crystal; space group; case; theory; remark; result
Ag7 Al1 Au3; P3; neutral aluminum-on-gold antisite, 33-atom supercell, referenced to the pure elements; PET-OMAD-S (machine-learned potential); -; E_f -0.4 eV
SrZnO2; Pna21; -; MACE-MPA-0 (machine-learned potential); without LO-TO splitting; highest optical phonon frequency at Γ 499 cm-1
Pt1 S6 Sn1 Zr1; P3m1; antimony-on-sulfur substitution (site 2 of 6), 1/24 substitution; rVV10; doubtful; "total magnetic moment per cell 0.262 μB; largest local spin magnetic moment μ_spin 0.065 μB"
K1 Se3 Tl1; Cmc21; (110) slab, slab thickness = 18.0 Å; TASK; -; valence band maximum below the vacuum level 4.7 eV
Ag1 Mg2 Y1; Cmcm; scandium-on-yttrium substitution, 1/8 substitution; r²SCAN; -; electronic density of states near the Fermi level (within about 0.4 eV) 0.602 states/eV per atom
Sb4 Se7 Sn1; P21/m; aluminum-on-tin substitution, 1/4 substitution; r2SCAN+rVV10; -; substitution energy E_sub 0.1 eV
B5N3P2; Imm2; Si substituting for B (next to 4 N), 1 in 35; TM; doubtful: it includes the strain energy of another functional's geometry; substitution energy E_sub 1.4 eV
As5 B1 Ga4; R3m; -; HSE; -; "calculated maximum bandgap in the neighbourhood of the Fermi energy 0.678 eV; calculated gap between the highest occupied and lowest unoccupied levels 0.678 eV"
In1 Sb2 Te4; -; neutral tellurium-on-indium antisite in a sheet, 28 atoms per supercell; sX-LDA; -; electronic density of states near the Fermi level (within about 0.4 eV) 0.331 states/eV per atom
ordered NbWSe2.5Te1.5; P1; phosphorus-on-tellurium substitution (site 3 of 3), 1/6 substitution; PET-MAD-S 1.6 (machine-learned potential); doubtful: it includes the strain energy of another functional's geometry; substitution energy E_sub 0.2 eV
As3 Cd2 K1 Mg2; R-3m; (11-20) slab, slab thickness = 6.6 Å; SOGGA; doubtful: it includes the strain energy of another functional's geometry; γ_surf 0.6 J m-2
HfTaCN; P3m1; O substituting for C, 1 in 9; MACE-MPA-0 (machine-learned potential); -; substitution energy E_sub -2.4 eV
Ag2 Au8 Cr1; P-1; (010) slab, slab thickness = 9.8 Å; HISS; not the ground state; "spin polarization ratio near the Fermi energy 9.12 %; largest local spin magnetic moment μ_spin 4.210 μB"
Bi2 Ca1 In2 Sn1; Pmc21; -; GGA-PBEsol; -; volume per atom 29 Å^3/atom
Al1 Ru3 Ta4; P4/mmm; (110) slab, slab thickness = 4.2 Å; r2SCAN+D3(BJ)-ATM; -; work function 4.3 eV
Co1 In5; I4/mcm; (100) slab, slab thickness = 3.5 Å; GGA-PBEsol; -; work function 3.7 eV
Al2 O3; C2/c; (010) slab, slab thickness = 8.6 Å; HSE; -; "average nearest-neighbor distance ⟨dNN⟩ 1.759 angstrom; distance between the top and bottom atomic planes of the slab 7.322 angstrom; shortest nearest-neighbor distance 1.700 angstrom"
Pb6 S1 Se3 Te2; C2; -; HSE; -; ΔHf -0.5 eV per atom
ordered Mg0.5Cd0.5S0.75Te0.25; R3m; bismuth-on-tellurium substitution, 1/4 substitution; MACE-MPA-0 (machine-learned potential); -; substitution energy E_sub 2.3 eV
Ge2 O3; -; 2D sheet; GGA-PBEsol; -; valence band maximum below the vacuum level 5.9 eV
Ge1 Pd1 S3; C2/m; platinum-on-palladium substitution, 25% Pt substitution; r2SCAN+rVV10; -; "lattice parameter a 14.21 angstrom; b lattice parameter 3.468 angstrom; unit-cell parameter c 9.122 angstrom; ⟨dNN⟩ (dopant site, 4-fold coordination) 2.327 angstrom; relative variation of the volume per atom 0.154 %"
Co1 Ir4 Ru4; -; (100)-oriented slab, around 8 Å in thickness, indices relative to the ordered structure's axes, outermost Ir exchanged for Pt; HSE; -; net magnetization 0.4 μB per atom
Ca2Ta2O7; Fd-3m; -; evGW0@PBEsol; -; "calculated maximum bandgap in the neighbourhood of the Fermi energy 4.555 eV; calculated gap between the highest occupied and lowest unoccupied levels 4.555 eV"
FeGa3; P42/mnm; Ni substituting for Ga (3-fold site), 1 in 24; r2SCAN+rVV10; doubtful; "total magnetic moment per cell 5 μB; largest local spin magnetic moment μ_spin 1.810 μB"
antiperovskite Ni3ZnC; -; -; DFT-LDA; -; electronic density of states near the Fermi level (within about 0.4 eV) 0.712 states/eV per atom
HfTiCu; -; (110) film, about 11 Å thick; GGA-PBEsol; -; "lattice parameter a 4.297 angstrom; b lattice parameter 10.68 angstrom; average nearest-neighbor distance ⟨dNN⟩ 2.612 angstrom; thickness between the outermost atoms 8.543 angstrom"
Ge1 Mg3 N8 Si4; C2; -; HSE; -; "calculated maximum bandgap in the neighbourhood of the Fermi energy 1.431 eV; calculated gap between the highest occupied and lowest unoccupied levels 0.686 eV"
La2 N4 W1; Fddd; (010) slab, slab thickness = 8.0 Å; r²SCAN; -; γ_surf 1.5 J m-2
LuScO3; Pnma; (100) surface, 5.6 Å film; HSE; -; γ_surf 1.4 J m-2
Mo1 Te8 V1 W2; P3m1; neutral vanadium-on-tungsten antisite (site 1 of 2), 36 atoms per supercell; rVV10; doubtful: the moment doesn't fit the electron count, so bands are partly filled on this k-mesh; "total magnetic moment per cell 3.607 μB; largest local spin magnetic moment μ_spin 1.036 μB"
Pt7 Si2 Zr1; I4/mmm; -; r²SCAN; -; volume per atom 16 Å^3/atom
HfZrS2Te2; P2/m; sheet, 2 layers; r2SCAN+rVV10; -; calculated bandgap 0.0 eV